Calculated properties

crystal & system & method & remark & ¹⁷O quadrupolar coupling constant C_Q [MHz] & η$_Q$ \\
\hline
InGaZnO$_4$ in a low-density amorphous state at 5.24 g/cm³ & O atom (bonded to 2 Ga and 1 Zn; 2.91 Å from the defect) at an O vacancy holding two H (charge 0; as two H on metals; the missing O was bonded to 2 Ga and 2 Zn; nearest metals Ga at 1.8 Å, Zn at 2.1 Å, Ga at 2.7 Å, Zn at 2.7 Å and Zn at 3.6 Å) & DFT (r2SCAN) & such values missed their lab check; a learned potential made the glass; includes a lasting rearrangement of the glass & 5.53 & 0.71 \\